First-principles data

Zr impurity in the Σ5 (001) twist GB of fcc Cu, most stable site, one solute atom per 0.64 nm² by DFT-r2SCAN -> closest Zr-Cu separation at the solute atom 2.70 Å, Bader charge on the Zr solute atom 1.58 e, Voronoi volume of the Zr solute 14.5 Å3